Computed values

- bare (110)-oriented molybdenum surface, surface Mo atom (bonded to 10 Mo, and to I of the adsorbate; level with the adsorbate-free surface's top heavy atom; one of 8 alike) beside reacted TiI4 (split into I3Ti (on Mo) and I (on Mo)), areal coverage of 0.89 per square nanometer: r²SCAN ΔSCF on r²SCAN+rVV10 geometries (remark: its lab check passed, but had no case like this; other products may be lower) E_B(Mo 3d5/2) (E_F = 0, calibrated to one experimental line) 227.69 eV, XPS chemical shift of Mo 3d5/2 from the substrate component -0.21 eV, initial-state Mo 3d5/2 chemical shift referenced to the substrate signal -0.09 eV, core-hole screening contribution to the Mo 3d5/2 BE shift relative to the substrate signal -0.12 eV